1. isolated Al⁰–Pd⁰ atom pair, lowest state identified, spin-unrestricted SCF: scalar-relativistic r2SCAN ⟨S²⟩ at 0.5 Å 3.76, ⟨S²⟩ at 0.6 Å 0.76, ⟨S²⟩ at 0.7 Å 3.75, ⟨S²⟩ at 0.8 Å 3.75, ⟨S²⟩ at 0.9 Å 3.76, ⟨S²⟩ at 1 Å 0.75
2. isolated Li⁰–Ar⁰ atom pair, lowest state identified, spin-unrestricted SCF: scalar-relativistic r2SCAN ⟨S²⟩ at 2 Å 0.75, ⟨S²⟩ at 2.2 Å 0.75, ⟨S²⟩ at 2.4 Å 0.75, ⟨S²⟩ at 2.6 Å 0.75, ⟨S²⟩ at 2.8 Å 0.75, ⟨S²⟩ at 3 Å 0.75
3. isolated K⁰–Pt⁰ atom pair, lowest state identified, spin-unrestricted SCF: scalar-relativistic r2SCAN ⟨S²⟩ at 2.2 Å 0.75
4. isolated As⁰–In⁰ atom pair, lowest state identified, spin-unrestricted SCF: scalar-relativistic r2SCAN ⟨S²⟩ at 0.3 Å 0.00, ⟨S²⟩ at 0.35 Å 2.00, ⟨S²⟩ at 0.4 Å 1.00, ⟨S²⟩ at 0.45 Å 2.01, ⟨S²⟩ at 0.5 Å 2.01, ⟨S²⟩ at 0.6 Å 2.00
5. isolated Zr⁰–Ag⁰ atom pair, lowest state identified, spin-unrestricted SCF: scalar-relativistic r2SCAN ⟨S²⟩ at 0.3 Å 0.77, ⟨S²⟩ at 0.35 Å 3.76, ⟨S²⟩ at 0.4 Å 3.75, ⟨S²⟩ at 0.45 Å 1.08, ⟨S²⟩ at 0.5 Å 3.77, ⟨S²⟩ at 0.6 Å 8.75
6. isolated As⁰–Sb⁰ atom pair, lowest state identified, spin-unrestricted SCF: scalar-relativistic r2SCAN ⟨S²⟩ at 0.7 Å 0.00, ⟨S²⟩ at 0.8 Å 0.00, ⟨S²⟩ at 0.9 Å 0.00, ⟨S²⟩ at 1 Å 0.00, ⟨S²⟩ at 1.1 Å 0.00, ⟨S²⟩ at 1.2 Å 0.00
7. isolated He⁰–Cl⁰ atom pair, lowest state identified, spin-unrestricted SCF: scalar-relativistic r2SCAN ⟨S²⟩ at 2 Å 0.76, ⟨S²⟩ at 2.2 Å 0.76, ⟨S²⟩ at 2.4 Å 0.76, ⟨S²⟩ at 2.6 Å 0.76
8. isolated Sr⁰–Lu⁰ atom pair, lowest state identified, spin-unrestricted SCF: scalar-relativistic r2SCAN ⟨S²⟩ at 0.8 Å 0.76, ⟨S²⟩ at 0.9 Å 0.76, ⟨S²⟩ at 1 Å 0.75, ⟨S²⟩ at 1.1 Å 0.75, ⟨S²⟩ at 1.2 Å 0.75, ⟨S²⟩ at 1.3 Å 3.76
9. isolated Ru⁰–Pd⁰ atom pair, lowest state identified, spin-unrestricted SCF: scalar-relativistic r2SCAN ⟨S²⟩ at 0.8 Å 2.05, ⟨S²⟩ at 0.9 Å 2.04, ⟨S²⟩ at 1 Å 2.03, ⟨S²⟩ at 1.1 Å 2.01, ⟨S²⟩ at 1.2 Å 2.01, ⟨S²⟩ at 1.3 Å 2.01
10. isolated Tc⁰–I⁰ atom pair, lowest state identified, spin-unrestricted SCF: scalar-relativistic r2SCAN ⟨S²⟩ at 2.4 Å 12.01
11. an isolated pair of neutral P and Ag atoms, lowest electronic state found, spin-unrestricted: scalar-relativistic r2SCAN ⟨S²⟩ at 2 Å 2.01, ⟨S²⟩ at 2.2 Å 2.01
12. an isolated pair of neutral In and Xe atoms, lowest electronic state found, spin-unrestricted: scalar-relativistic r2SCAN ⟨S²⟩ at 1.4 Å 0.76, ⟨S²⟩ at 1.5 Å 0.76, ⟨S²⟩ at 1.6 Å 0.76, ⟨S²⟩ at 1.8 Å 0.76, ⟨S²⟩ at 2 Å 0.76, ⟨S²⟩ at 2.2 Å 0.76
13. isolated B⁰–Ar⁰ atom pair, lowest state identified, spin-unrestricted SCF: scalar-relativistic r2SCAN ⟨S²⟩ at 0.7 Å 3.76, ⟨S²⟩ at 0.8 Å 0.75, ⟨S²⟩ at 0.9 Å 0.76, ⟨S²⟩ at 1 Å 0.76, ⟨S²⟩ at 1.1 Å 0.76, ⟨S²⟩ at 1.2 Å 0.76
14. isolated Cd⁰–Re⁰ atom pair, lowest state identified, spin-unrestricted SCF: scalar-relativistic r2SCAN ⟨S²⟩ at 0.9 Å 3.76, ⟨S²⟩ at 1 Å 3.76, ⟨S²⟩ at 1.1 Å 3.76, ⟨S²⟩ at 1.2 Å 3.76, ⟨S²⟩ at 1.3 Å 3.76, ⟨S²⟩ at 1.4 Å 3.76
15. isolated Fe⁰–Lu⁰ atom pair, lowest state identified, spin-unrestricted SCF: scalar-relativistic r2SCAN ⟨S²⟩ at 1.3 Å 0.76, ⟨S²⟩ at 1.4 Å 0.76, ⟨S²⟩ at 1.5 Å 0.76, ⟨S²⟩ at 1.6 Å 0.77, ⟨S²⟩ at 1.8 Å 1.03, ⟨S²⟩ at 2 Å 1.25
16. isolated Zr⁰–Rh⁰ atom pair, lowest state identified, spin-unrestricted SCF: scalar-relativistic r2SCAN ⟨S²⟩ at 0.7 Å 3.76, ⟨S²⟩ at 0.8 Å 0.77, ⟨S²⟩ at 0.9 Å 0.77, ⟨S²⟩ at 1 Å 0.77, ⟨S²⟩ at 1.1 Å 0.77, ⟨S²⟩ at 1.2 Å 0.79
17. isolated S⁰–Ge⁰ atom pair, lowest state identified, spin-unrestricted SCF: scalar-relativistic r2SCAN ⟨S²⟩ at 0.5 Å 2.00, ⟨S²⟩ at 0.6 Å 2.00, ⟨S²⟩ at 0.7 Å 0.00, ⟨S²⟩ at 0.8 Å 0.00, ⟨S²⟩ at 0.9 Å 0.00, ⟨S²⟩ at 1 Å 0.00
18. an isolated pair of neutral Cu and Ga atoms, lowest electronic state found, spin-unrestricted: scalar-relativistic r2SCAN ⟨S²⟩ at 2 Å 0.00
19. isolated Se⁰–Pt⁰ atom pair, lowest state identified, spin-unrestricted SCF: scalar-relativistic r2SCAN ⟨S²⟩ at 0.35 Å 0.85, ⟨S²⟩ at 0.4 Å 0.00, ⟨S²⟩ at 0.45 Å 0.00, ⟨S²⟩ at 0.5 Å 0.00, ⟨S²⟩ at 0.6 Å 0.00, ⟨S²⟩ at 0.7 Å 0.00
20. isolated V⁰–Au⁰ atom pair, lowest state identified, spin-unrestricted SCF: scalar-relativistic r2SCAN ⟨S²⟩ at 0.3 Å 2.01, ⟨S²⟩ at 0.35 Å 2.01, ⟨S²⟩ at 0.4 Å 2.01, ⟨S²⟩ at 0.45 Å 2.02, ⟨S²⟩ at 0.5 Å 2.02, ⟨S²⟩ at 0.6 Å 6.01
21. isolated O⁰–Ca⁰ atom pair, lowest state identified, spin-unrestricted SCF: scalar-relativistic r2SCAN ⟨S²⟩ at 0.1 Å 2.00, ⟨S²⟩ at 0.125 Å 1.00, ⟨S²⟩ at 0.15 Å 1.00, ⟨S²⟩ at 0.2 Å 1.00, ⟨S²⟩ at 0.25 Å 1.00, ⟨S²⟩ at 0.3 Å 1.00
22. isolated Br⁰–Sb⁰ atom pair, lowest state identified, spin-unrestricted SCF: scalar-relativistic r2SCAN ⟨S²⟩ at 0.7 Å 2.02, ⟨S²⟩ at 0.8 Å 2.02, ⟨S²⟩ at 0.9 Å 2.01, ⟨S²⟩ at 1 Å 2.01, ⟨S²⟩ at 1.1 Å 2.01, ⟨S²⟩ at 1.2 Å 2.01
23. an isolated pair of neutral Ne and Au atoms, lowest electronic state found, spin-unrestricted: scalar-relativistic r2SCAN ⟨S²⟩ at 2 Å 0.75, ⟨S²⟩ at 2.2 Å 0.75, ⟨S²⟩ at 2.4 Å 0.75, ⟨S²⟩ at 2.6 Å 0.75, ⟨S²⟩ at 2.8 Å 0.75
24. an isolated pair of neutral Fe and Co atoms, lowest electronic state found, spin-unrestricted: scalar-relativistic r2SCAN ⟨S²⟩ at 1.2 Å 0.76, ⟨S²⟩ at 1.3 Å 3.77, ⟨S²⟩ at 1.4 Å 8.80, ⟨S²⟩ at 1.5 Å 8.81, ⟨S²⟩ at 1.6 Å 8.83, ⟨S²⟩ at 1.8 Å 8.85
25. an isolated pair of neutral Xe and Ba atoms, lowest electronic state found, spin-unrestricted: scalar-relativistic r2SCAN ⟨S²⟩ at 0.8 Å 1.78, ⟨S²⟩ at 0.9 Å 6.10, ⟨S²⟩ at 1 Å 2.02, ⟨S²⟩ at 1.1 Å 0.00, ⟨S²⟩ at 1.2 Å 0.00, ⟨S²⟩ at 1.3 Å 0.00
26. isolated V⁰–Ga⁰ atom pair, lowest state identified, spin-unrestricted SCF: scalar-relativistic r2SCAN ⟨S²⟩ at 2 Å 12, ⟨S²⟩ at 2.2 Å 12
27. isolated Ar⁰–Cr⁰ atom pair, lowest state identified, spin-unrestricted SCF: scalar-relativistic r2SCAN ⟨S²⟩ at 3 Å 12
28. isolated F⁰–Pb⁰ atom pair, lowest state identified, spin-unrestricted SCF: scalar-relativistic r2SCAN ⟨S²⟩ at 0.25 Å 3.76, ⟨S²⟩ at 0.3 Å 3.76, ⟨S²⟩ at 0.35 Å 1.76, ⟨S²⟩ at 0.4 Å 3.76, ⟨S²⟩ at 0.45 Å 3.76, ⟨S²⟩ at 0.5 Å 3.76
29. isolated Be⁰–Mn⁰ atom pair, lowest state identified, spin-unrestricted SCF: scalar-relativistic r2SCAN ⟨S²⟩ at 0.1 Å 0.75, ⟨S²⟩ at 0.125 Å 0.75, ⟨S²⟩ at 0.15 Å 0.75, ⟨S²⟩ at 0.2 Å 0.75, ⟨S²⟩ at 0.25 Å 0.75, ⟨S²⟩ at 0.3 Å 0.75
30. isolated Mg⁰–Rb⁰ atom pair, lowest state identified, spin-unrestricted SCF: scalar-relativistic r2SCAN ⟨S²⟩ at 0.5 Å 0.75, ⟨S²⟩ at 0.6 Å 3.75, ⟨S²⟩ at 0.7 Å 3.75, ⟨S²⟩ at 0.8 Å 0.76, ⟨S²⟩ at 0.9 Å 0.77, ⟨S²⟩ at 1 Å 0.78
31. an isolated pair of neutral C and Pt atoms, lowest electronic state found, spin-unrestricted: scalar-relativistic r2SCAN ⟨S²⟩ at 0.2 Å 2.01, ⟨S²⟩ at 0.25 Å 2.01, ⟨S²⟩ at 0.3 Å 2.02, ⟨S²⟩ at 0.35 Å 2.02, ⟨S²⟩ at 0.4 Å 2.03, ⟨S²⟩ at 0.45 Å 2.03
32. isolated Cu⁰–Hg⁰ atom pair, lowest state identified, spin-unrestricted SCF: scalar-relativistic r2SCAN ⟨S²⟩ at 2.4 Å 0.76